First-principles data

formula	case	method	remark	thermodynamic charge-state transition energy (+2/+1) measured from the valence band top of amorphous In₂O₃ [eV]	E_C − E_t (+2/+1, a-In₂O₃) [eV]	thermodynamic charge-state transition energy (+2/+1) measured from the valence band top of amorphous HfO₂ [eV]	E_C − E_t (+2/+1, a-HfO₂) [eV]
an O vacancy near the interface of amorphous HfO2 on amorphous In2O3	0.5 Å into the amorphous In2O3 from interface 2, at a site bonded to 1 Hf + 2 In	hybrid DFT (HSE06)	one site in one model; one charge is only metastable; a nearby site is lower; a lower state of another sort isn't counted; not converged with the cell's size; a lower structure may be missing; this method missed its lab check	3.25	-1.21	3.26	2.30